Simulation summary

We ran harmonic transition-state theory on r2SCAN+rVV10//rev-vdW-DF2 on the reaction Ir(MeCp)(chd)* → Ir(cyclo[C(CH2)CHCHCHCH])(chd)* + H* on Ir(211) precovered with 7.7 O per nm² (1.82 nm² cell, chd: 1,3-cyclohexadiene) (remark: the same calculation in rev-vdW-DF2 missed its lab check on clean surfaces' barriers; may be too fast, as any rise to the separated fragments isn't counted) and found that its base-10 logarithm of the reaction probability per incident gas molecule at 300 °C, if not blocked by the layer is 0.0.
When the reaction HCOOH* → HCO* + OH* on Rh(211) precovered with 1.7 (MeCp) per nm² (periodic surface cell of 1.78 square nanometres) is calculated with harmonic transition-state theory on rev-vdW-DF2 (remark: this method missed its lab check on clean surfaces' barriers; the layer has a lower arrangement that the search missed; any barrier to entering the layer is left out), the base-10 logarithm of the reaction probability per incident gas molecule at 300 °C, if not blocked by the layer is 0.0.
We ran harmonic transition-state theory on optB88-vdW//rev-vdW-DF2 on the reaction N$_2$H$_4$* → NH$_2$NH* + H* on Ru(0001) precovered with 1.3 DMBD per nm² (1.59 nm² cell, dmbd: 2,3-dimethylbutadiene) (remark: the same calculation in rev-vdW-DF2 missed its lab check on clean surfaces' barriers; any barrier to entering the layer is left out) and found that its base-10 logarithm of the reaction probability per incident gas molecule at 300 °C, if not blocked by the layer is 0.0.
We ran harmonic transition-state theory on optB88-vdW//rev-vdW-DF2 on the reaction HCHO* → HCO* + H* on Mo(110) precovered with 10.7 F per nm² (1.12 nm² cell) (remark: the same calculation in rev-vdW-DF2 missed its lab check on clean surfaces' barriers; the layer has a lower arrangement that the search missed; the layer rearranges into a higher form than its reference, and a lower one may exist; any barrier to entering the layer is left out) and found that its base-10 logarithm of the reaction probability per incident gas molecule at 300 °C, if not blocked by the layer is 0.0.